We ran hybrid DFT (HSE06) on H interstitial in the interfacial region of HfO2 on In-terminated (001) InAs (0.8 Å into the amorphous HfO2 from interface 1, the upper cation-terminated (001) face of InAs against HfO2, bonded to 1 O at charge +1, bonded to 1 Hf + 1 In at charge -1, Fermi level at the VBM of InAs, against H2 molecules) (remark: one site in one model; not checked against measurements) and found that its formation energy (charge +1) is -1.12 eV and its formation energy (charge -1) is 1.53 eV.
When C2H5 adsorbed on Ru(0001) precovered with 1.3 dmbd per nm² (1.59 nm² cell, dmbd: 2,3-dimethylbutadiene) is calculated with optB88-vdW//rev-vdW-DF2 (remark: the same calculation in rev-vdW-DF2 missed its lab check on clean surfaces), the formation energy (against CH4(g) and H2(g)) is 0.96 eV.
We ran rev-vdW-DF2 on CH2CH2C(O)CHCCCH(ads) on Ir(100) (remark: this method missed its lab check) and found that its formation energy (against CH4(g), H2O(g) and H2(g)) is 6.23 eV.
We ran r²SCAN+rVV10//rev-vdW-DF2 on atomic Nb adsorbed on Si-terminated NbSi2(10-12) precovered with 9.8 Si per nm² (1.53 nm² cell) (remark: the same calculation in rev-vdW-DF2 missed its lab check on clean surfaces; the surface itself rearranges) and found that its formation energy (against Nb(s)) is -1.12 eV and its change in adsorption energy from the clean surface (positive if weaker) is -1.07 eV.
When interstitial O near the interfaces of Hf0.5Zr0.5O2 on an interfacial SiO2 layer on Si(001) (0.6 Å into the Si from interface 1, the upper (001) face of Si against SiO2, bonded to 2 Si at charge 0, bonded to 2 Si at charge -2, Fermi level at the VBM of Si, against O2 molecules) is calculated with DFT (r2SCAN) (remark: one site in one model; the defect moves or rebonds away from this site; not converged with the cell's size; not checked against measurements), the formation energy (charge 0) is -4.57 eV.
When SiHI2 adsorbed on Si-terminated Mo3Si(110) precovered with 7.4 Br per nm² (1.35 nm² cell) is calculated with RPBE//rev-vdW-DF2 (remark: the same calculation in rev-vdW-DF2 missed its lab check on clean surfaces; the layer rearranges into a higher form than its reference, and a lower one may exist; an adsorbed state may be short-lived), the formation energy (against HI(g), SiH4(g) and H2(g)) is 0.88 eV and the change in adsorption energy from the clean surface (positive if weaker) is 2.98 eV.
When In_P near the Al2O3/In-terminated InP(001) interface (1.1 Å into the InP from interface 2, the lower cation-terminated (001) face of InP against Al2O3, at a site bonded to 4 In, Fermi level at the VBM of InP, against tetragonal In and black P) is calculated with DFT (r2SCAN) (remark: one site in one model; not checked against measurements), the formation energy (charge -1) is 2.60 eV.
We ran RPBE//rev-vdW-DF2 on CH2C(CH)CH2 adsorbed on Al-terminated Ni2Al3(10-11) (remark: the same calculation in rev-vdW-DF2 missed its lab check) and found that its formation energy (against CH4(g) and H2(g)) is 4.00 eV.
When CH2OH adsorbed on Mo(110) with an Cl precoverage of 8.9 nm⁻² (in-plane cell area 1.12 nm²) is calculated with rev-vdW-DF2 (remark: this method missed its lab check on clean surfaces; the layer rearranges into a higher form than its reference, and a lower one may exist), the formation energy (against CH4(g), H2O(g) and H2(g)) is 2.18 eV and the change in adsorption energy from the clean surface (positive if weaker) is 1.70 eV.
When near-interfacial V_O in an amorphous HfO2/In2O3 bilayer, both layers amorphous (4-coordinated site (all Hf) in a-HfO2, 4.1 Å away from interface 1, E_F at the top of the a-In2O3 valence band, μ set by molecular O2) is calculated with hybrid DFT (HSE06) (remark: one site in one model; not checked against measurements), the formation energy (charge 0) is 6.16 eV.
When interstitial O in a non-crystalline In-Ga-Zn mixed oxide (In:Ga:Zn = 2:1:2 by moles of metal) (at a site where it rests at charge 0 as a peroxide ion, with O bonded to Zn at 1.99 Å, Zn at 2.05 Å, and O bonded to Ga at 2.10 Å, In at 2.24 Å, Zn at 2.25 Å, Fermi level at the conduction band minimum, against ½O2) is calculated with hybrid DFT (HSE06) (remark: a learned potential made the glass; not checked against measurements, and a related check on crystals missed; one site in one model), the formation energy (charge -2) is -0.84 eV.
We ran optB88-vdW//rev-vdW-DF2 on OCCHCO(ads) on Rh(100) (remark: the same calculation in rev-vdW-DF2 missed its lab check) and found that its formation energy (against H2O(g), CH4(g) and H2(g)) is 3.68 eV.